Computed values

HSE06 + Boltzmann transport with a constant mean free path predicts that Nb5Sb4 (#87) (r2SCAN-relaxed structure) (remark: not checked against measurements) has a transverse orbital magnetoresistance Δρ/ρ (averaged over three axes, with field times mean free path at 100 T nm) of 3.7 %, a transverse orbital magnetoresistance Δρ/ρ (averaged over three axes, with field times mean free path at 1000 T nm) of 93 %, a longitudinal orbital magnetoresistance Δρ/ρ (averaged over three axes, with field times mean free path at 100 T nm) of 3.0 % and a longitudinal orbital magnetoresistance Δρ/ρ (averaged over three axes, with field times mean free path at 1000 T nm) of 58 %.
r2SCAN+rVV10 gives the reaction O-H* + Si2Cl6 → O-Si(SiCl3)Cl2* + HCl (first ligand exchange; SiCl3 = trichlorosilyl) on hydroxylated β-Ga2O3(010) with a terminal-OH coverage of 5.8 per nm² and a bridging-OH coverage of 5.8 per nm² (in-plane supercell area 1.37 nm²) a length of the new Si-O bond in the product of 1.65 Å.
r2SCAN-D4//ωB97X-D3(BJ) predicts that the gas-phase dissociation ZnF(NH2) → Zn(NH2) + F (remark: not checked against measurements) has a bond dissociation energy at 0 K of 5.34 eV.
PBEsol on HSE06 geometries gives V_In in bixbyite In2O3 (charge -2, spin 1/2, on the In site with 6 O at a mean 2.19 Å, about C1 symmetry, nucleus: In with 6 O at 2.11 to 2.24 Å, 2.23 Å from the atom with the most spin) (remark: this charge is never the stable one; the isotropic part lacks core polarization) an isotropic ¹¹⁵In hyperfine coupling a of -124 MHz and an axial ¹¹⁵In hyperfine coupling b (A∥ = a + 2b) of 0.72 MHz.
transition-state theory on r2SCAN+rVV10 gives the reaction MoF6 → MoF5* + F* at a full inhibitor layer of bis(dimethylamino)dimethylsilane (bound by SiMe2(NMe2)2 → SiC4H12N* + C2H6N*; 1.1 per nm²) on pristine TiN(100) (at a gas pressure of 10 Pa, in a 1.78 nm² simulation cell) (remark: not checked against measurements; from a constrained structure, not a true saddle; its electronic state is in doubt; with estimated vibrations) a log10 of the net rate per site in s⁻¹, ignoring competing reactions (250 °C) of 4.2, a log10 of the net rate per site in s⁻¹, ignoring competing reactions (400 °C) of 4.1 and a log10 of the net rate per site in s⁻¹, ignoring competing reactions (550 °C) of 4.1.
r²SCAN gives W_i diffusion in diamond cubic Si (#227) (path: the lowest for long-range travel, charge +1) (remark: a change of spin could lower the barrier; this method missed its lab check) a migration barrier at a hydrostatic volume change of -1.5% of 2.255 eV, a migration barrier at a hydrostatic volume change of +1.5% of 2.033 eV, a migration barrier at +2% biaxial strain in the (001) plane in the most favourable orientation of 1.919 eV, a migration barrier at -1% strain under uniaxial stress along [110] in the most favourable orientation of 2.169 eV and a migration barrier at +1% strain under uniaxial stress along [110] in the most favourable orientation of 2.083 eV.
HSE06 ΔSCF on r2SCAN geometries predicts that an O atom (neighbours Ga at 1.84 Å (which has 4 O), Zn at 1.90 Å (4 O), In at 2.09 Å (5 O); 3.32 Å from the defect) at an O vacancy holding one H (charge -1; as H on metal; the missing O was bonded to 1 In, 1 Ga and 1 Zn; nearest metals Zn at 1.5 Å, Ga at 1.9 Å, In at 2.2 Å, Zn at 2.7 Å and In at 3.1 Å) in amorphous InGaZnO4 with a low mass density of 5.24 g cm⁻³ (remark: not checked against measurements; a learned potential made the glass; metals trap two of the electrons, and in HSE06 such forms are almost never as stable as charge +1; without the cell's charged background, about 0.2 eV higher per unit of positive charge) has a core-level O 1s binding-energy shift (relative to its element's mean in the defect-free film) of 0.06 eV.
PBE0-D3(BJ)/SMD//B3LYP-D4 gives the aqueous reaction between NH3 and SiF3-F that breaks the Si–F bond (associative pathway, 3 additional explicit waters, etchant concentration 1 mol/L) (remark: this method missed its lab check) a Gibbs energy of the reactant complex relative to the separated reactants (25 °C) of 32.0 kJ/mol, a Gibbs energy of the first intermediate relative to the separated reactants (adduct, 25 °C) of -63.8 kJ/mol, a Gibbs energy of the second transition state relative to the separated reactants (2 H transfers, 25 °C) of -18.2 kJ/mol, a Gibbs energy of the second intermediate relative to the separated reactants (adduct, 25 °C) of -14.5 kJ/mol, a Gibbs energy of the third transition state relative to the separated reactants (Si-N forms, 25 °C) of 13.9 kJ/mol and a Gibbs energy of the third intermediate relative to the separated reactants (adduct, 25 °C) of -46.0 kJ/mol.